At the HISS level, a single As vacancy near where Al2O3 meets the Ga-terminated (001) face of GaAs (GaAs side, 1.7 Å from interface 1, i.e. the upper (001) face of GaAs with cation termination meeting Al2O3) (remark: one site in one model; one charge is only metastable; the defect moves or rebonds away from this site; includes a wider rearrangement of the stack; a lower state of another sort isn't counted; the same calculation in HSE06 missed its lab check) shows an E(+2/+1) − E_V, with E_V of GaAs of -0.05 eV.